Calculated properties

Calculations on the band of the Si-O stretch of OH bonded to Hf and Si (mixed with the motion of the slab's own bonds; one mode per cell) at the reacting site after the step O-H* + Hf(NEtMe)4 → O-Hf(NEtMe)3* + HNEtMe on Q³ α-cristobalite SiO₂(101) surface (4.9 SiOH nm⁻²) (1.6 nm² cell) with rev-vdW-DF2 (remark: the product may have lower forms) yield a mean bond distance of the stretching bonds of 1.664 Å.